Calculated properties

Na2LiNb3Rh3In3 (Imm2) by TM (remark: doubtful: it includes the strain energy of another functional's geometry) → energy of mixing from LiNbRhIn and NaNbRhIn in the F-43m structure 4.911 meV/atom